We ran r²SCAN on Al diffusing interstitially in hexagonal boron nitride (+1 charge state) (remark: this method missed its lab check) and found that its migration barrier in the (0 0 1) plane is 0.17 eV. When Ba1 N2 Si1(041) (space group Cmce) (Ba-terminated, with N and SiN beneath, from the bulk band edges) is calculated with r²SCAN, the ionization energy is 2.38 eV. We ran r2SCAN+rVV10 with HSE06 band edges on Al at the Sn position (Al_Sn) in stannic sulfide (space group R-3m) (6c (0, 0, 0.44)) and found that its (1-/0) acceptor level above the valence band is 0.69 eV and its (1-/0) acceptor level below the conduction band is 1.58 eV. When Eu at the In position (Eu_In) in wolframite-type indium orthovanadate is calculated with r2SCAN with HSE06 band edges (remark: further charges may be stable), the number of unpaired electrons (q = 0) is 6 and the number of unpaired electrons (q = -1) is 7. We ran r²SCAN on the (001) surface of YAuAl3 (space group I4mm) (ending in Y over Al) and found that its workfunction is 3.01 eV. When a neutral Al vacancy in purple plague (AuAl2) (space group Fm-3m) (Al-rich) is calculated with r²SCAN, the E_f is 1.89 eV. When Fe1 Mn1 Sc1(011) (space group Imma) (Sc-terminated, with Mn2Fe beneath) is calculated with r²SCAN, the workfunction is 2.52 eV. We ran r2SCAN with HSE06 band edges on La at the Sr position (La_Sr) in B1 O3 Sb1 Sr3 (space group P6_3/mmc) (2b lattice site, (x, y, z) = (0, 0, 0.25), growth limit where this defect forms most easily) (remark: further charges may be stable) and found that its defect formation energy of the +1 charge state for E_F at the valence band edge is -1.19 eV and its defect formation energy of the -1 charge state for E_F at the valence band edge is 4.42 eV. We ran r2SCAN with HSE06 band edges on Li at an interstitial site (Li_i) in xenotime-type scandium(III) phosphate (remark: further charges may be stable) and found that its (0/1+) donor level above the valence band is 5.44 eV and its (0/1+) donor level below the conduction band is 1.26 eV. When N on O's site in Zr3TiO8 (space group I-42m) (site 8i at 0.22 0.22 0.41) is calculated with r2SCAN with HSE06 band edges, the number of unpaired electrons (q = +3) is 0.00, the number of unpaired electrons (q = +2) is 1, the number of unpaired electrons (q = +1) is 0.00 and the number of unpaired electrons (q = -1) is 0.00. When a self-trapped hole (STH) in N3 Sr2 Ta1 (space group Cmc2_1) is calculated with r²SCAN, the energy gain of the trapped state over the delocalized state is 0.15 eV, the level position above the VBM is 0.56 eV and the energy cost of the lattice distortion is 0.41 eV. When Sb on Al's site in In3AlSb4 (space group P-43m) is calculated with HSE06, the (1+/2+) double donor level above the valence band is 0.42 eV, the (1+/2+) double donor level below the conduction band is 0.41 eV, the (0/1+) donor level above the valence band is 0.75 eV and the (0/1+) donor level below the conduction band is 0.08 eV.